First-principles data

crystal  space group  case  functional  result
Co$_{2}$HfRu$_{2}$Sc$_{2}$Ti  #99  [001], [110] shear strain component = +3.38%  r2SCAN  mean distance to the nearest neighbour 2.653 Å; shortest distance from Ti to its first shell of neighbours 2.590 Å; longest distance from Ti to its first shell of neighbours 2.694 Å
Nb3W4Mo  P4/mmm  -3% uniaxial strain along [110], other dimensions held  r2SCAN  mean distance to the nearest neighbour 2.717 Å; shortest distance from Mo to its first shell of neighbours 2.696 Å; longest distance from Mo to its first shell of neighbours 2.752 Å
Sc3CuSiS7  P63  +3.38% shear strain between [1-100] and [11-20]  r2SCAN  mean distance to the nearest neighbour 2.248 Å; shortest distance from Cu to its first shell of neighbours 2.173 Å; longest distance from Cu to its first shell of neighbours 2.183 Å
Hf$_{3}$Si$_{4}$Ta$_{3}$  #38  in the unit cell of Ti$_{3}$Ta$_{3}$Si$_{4}$  r2SCAN  mean distance to the nearest neighbour 2.491 Å; mean distance from the Hf site to its 6 nearest neighbours 2.630 Å